Computed values

1. Ca2Au3Zn4Sn (P-4m2): r2SCAN product of resistivity and electron mean free path along the least favourable axis 38.3 ×10⁻¹⁶ Ω m²
2. F1 Hf1 O4 V1 (C2/m, #12): r2SCAN 5d-projected electron count per Hf site in the occupied bands 1.5, occupied Hf 5d band center relative to the valence band maximum -3.78 eV, 3d-projected electron count per V site in the occupied bands 2.9, occupied V 3d band center relative to the valence band maximum -3.35 eV, 2p-projected electron count per O site in the occupied bands 4.8, occupied O 2p band center relative to the valence band maximum -2.37 eV